Calculated properties

Crystal, Symmetry, Theory, Average volume per atom [Å3/atom]
FeSiF6, "P-1, no. 2", r2SCAN+U, 11.4